{"formula": "amorphous Ta2O5 with 4.7 OH/nm²", "case": "tetrakis(dimethylamido)hafnium adsorbed on a full inhibitor layer of bis(dimethylamino)dimethylsilane (bound by SiMe2(NMe2)2 + H* → SiC4H12N* + C2H7N; 3.1 per nm²), in-plane cell area 1.27 nm²", "xc": "r2SCAN+rVV10", "remark": "one patch of a glass that a learned potential made; the slab has a lower form", "shortest distance from the molecule's Hf to an inhibitor's H [Å]": 3.40, "height of the precursor's Hf above the undisturbed layer's top heavy atom [Å]": 1.9, "net Bader charge of the adsorbed molecule [e]": 0.01}
{"formula": "amorphous HfO2 with 6.7 OH/nm²", "case": "tetrakis(dimethylamido)hafnium adsorbed on a full inhibitor layer of phenylphosphonic acid (bound by PhPO3H2 + OH* → PC6H5O3* + H* + H2O; 3.3 per nm²), less one molecule per cell,, in-plane cell area 1.19 nm²", "xc": "r2SCAN+rVV10", "remark": "one patch of a glass that a learned potential made", "shortest distance from the molecule's Hf to an inhibitor's H [Å]": 2.96, "height of the precursor's Hf above the undisturbed layer's top heavy atom [Å]": 0.0, "net Bader charge of the adsorbed molecule [e]": 0.01}